Computed values

With DFT-HSE06, we obtain for Ru2Ba3O9 (space group R-3c) a calculated band gap of 0.6 eV.

Calculations on InMg3LaAs4 (space group P2/m) with r2SCAN+rVV10 yield a volume of 26 Å³ per atom.

Calculations on Bi2S5 (space group C2) with r2SCAN+rVV10 yield a volume of 25 Å³ per atom.

Calculations on Mo3O6H (space group P21/c) with DFT-r2SCAN yield a largest atomic moment of 0.81 μB, a magnetisation of 0.00 T and a size of the spin polarisation at Fermi level of 0.00 %.

Calculations on CaMo4Au2 (space group Cmmm) with DFT-r2SCAN yield a formation energy of -0.3 eV per atom.

Calculations on RuAlO3 (space group R32) with DFT-r2SCAN yield a magnetic moment of 0.0 μB per atom.

Calculations on WCuO3 (space group Cmmm) with DFT-r2SCAN yield a formation energy of -1.8 eV per atom.

Calculations on K2SeI6 (space group I4/m) with r2SCAN+rVV10 yield a volume of 39 Å³ per atom.

Calculations on Pd3C2 (space group P31m) with DFT-r2SCAN (remark: the magnetic order is undecided) yield a largest atomic moment of 0.51 μB, a magnetisation of 0.23 T, a size of the spin polarisation at Fermi level of 80 % and a lead of parallel spins over the best other order of 0.0 meV per magnetic atom.

Calculations on Co13Cu5O24 (space group Cm) with r2SCAN+U yield a magnetic moment of 0.0 μB per atom.

Calculations on NbSn2Bi (space group P-1) with r2SCAN+rVV10 yield a formation energy of -0.1 eV per atom.

With r2SCAN+U, we obtain for WTi2O6 (space group Pmn21) a formation energy of -2.7 eV per atom.

Calculations on Cu2SrBaS3 (space group Pmmm) with DFT-r2SCAN yield a density of 4.90 g/cm³, an energy above competing phases of 56 meV/atom and a cohesive energy of 4.38 eV/atom.

With r2SCAN+rVV10, we obtain for PtOF2 (space group Pbcn) a magnetic moment of 0.0 μB per atom.

Calculations on TmScS3 (space group Pnma) with DFT-r2SCAN yield a shear modulus of 40 GPa and a Young's modulus of 102 GPa.

Calculations on Pt5NiCo3 (space group Cmcm) with DFT-r2SCAN yield a volume of 14 Å³ per atom.